According to DFT-PBEsol, a neutral vacant copper site (Vac_Cu) in Cu2CaSr2 [P4/mbm, No. 127] (relative to the pure elements, supercell of 30 atoms) has a formation energy of 0.28 eV. At the DFT-PBEsol level, a (100) slab of PtIr3 [I4/mmm, No. 139] (5.8-Å-thick slab) shows a density of states within about 0.2 eV of the Fermi level of 1.373 states/eV per atom.